DFT results

r²SCAN gives Ba1 O7 Rb2 Ta2 in I4/mmm, no. 139 a heat of formation of -2.97 eV/atom.